Simulation summary

1. the gas-phase dissociative ionization e⁻ + InMe2(SMe) → InMe(SMe) + CH3⁺ + 2 e⁻: r²SCAN-D4//ωB97X-D3(BJ) (remark: not checked against measurements) thermochemical threshold at 0 K 12.52 eV